Computed values

| formula | symmetry | system | method | remark | result | observed |
|---|---|---|---|---|---|---|
| NiSi(1 1 0) surface | Pmmn, orthorhombic | no spin | r2SCAN | - | surface energy 0.97 J m⁻² | - |
| AsS2SbSe | P21/c, monoclinic | scheme: MBD-FI, parts: layers | HSE06+MBD-FI (on r2SCAN+D4's structures) | - | HSE06 exfoliation energy per unit area with many-body dispersion (MBD-FI) 14.9 meV/Å^2 | - |
| O4Tl2W(2 1 0) surface | P212121, orthorhombic | - | r2SCAN+rVV10 | perhaps lowered by a distortion | surface energy 0.36 J m⁻² | - |
| monoclinic Mo3O12Sm2 | - | - | HSE06 | - | density ρ 5.35 g/cc; E_hull (compound itself excluded from the hull) 24 meV per atom | Mo3O12Sm2 (phase not stated): density 5.36 g/cm³ |